Simulation summary

We ran r2SCAN on the (102) surface of AgZn2GaSe4 (space group I-42m) and found that its surface energy is 0.39 J/m2.
When the (110) surface of LiAg2VO4 (space group I-42m) (another cut) is calculated with r2SCAN (remark: may be polar), the surface energy is 0.96 J/m2.
We ran r2SCAN+U on the (010) facet of triclinic Ge₃Mo₂O₉ (space group P1̄, #2) and found that its surface energy is 1.07 J/m2.
We ran r2SCAN on the (10-11) surface of CaCu3 (space group R-3m) and found that its surface energy is 1.01 J/m2.
We ran r2SCAN on the (100) facet of orthorhombic Hf₃NiPt₂ (space group Cmcm, #63) (without spin polarization) and found that its surface energy is 2.06 J/m2.
We ran r2SCAN on the (130) surface of Ba2Ag2O5 (space group Pbam) and found that its surface energy is 0.80 J/m2.
We ran r2SCAN on the (022̄1) facet of rhombohedral MnRu₁₅ZnGe₁₅ (space group R3, #146) and found that its surface energy is 1.72 J/m2.
When the (113) facet of orthorhombic ThRu₂P₂ (space group Pnma, #62) is calculated with r2SCAN, the surface energy is 1.63 J/m2.
When the (201̄) facet of monoclinic LuGaZrSn₄O₁₃ (space group C2/m, #12) is calculated with r2SCAN (remark: may be polar), the surface energy is 1.34 J/m2.
When the (10-1) surface of (NH4)3MgZn4Ga2F15 (space group C2) is calculated with r2SCAN, the surface energy is 0.37 J/m2.
We ran r2SCAN on the (203) facet of orthorhombic Cu₂Sc₂O₅ (space group Pna2₁, #33) (remark: may be polar) and found that its surface energy is 1.29 J/m2.
We ran r2SCAN on the (110) facet of orthorhombic LaMoB₄ (space group Pbam, #55) and found that its surface energy is 2.10 J/m2.
We ran r2SCAN on the (100) facet of cubic Ca₂₄PdSn₃O₃₂ (space group Pm3̄m, #221) and found that its surface energy is 0.80 J/m2.
We ran r2SCAN on the (011) facet of orthorhombic NaLaTi₂O₆ (sodium lanthanum titanate) (space group Pmc2₁, #26) and found that its surface energy is 1.15 J/m2.
When the (011̄2) facet of trigonal Li₂HoYTe₄ (space group P3m1, #156) is calculated with r2SCAN+rVV10 (remark: may be polar), the surface energy is 0.53 J/m2.
When the (0001) facet of trigonal Hf₂N₂Te (space group P3̄m1, #164) is calculated with PBEsol, the surface energy is 0.76 J/m2.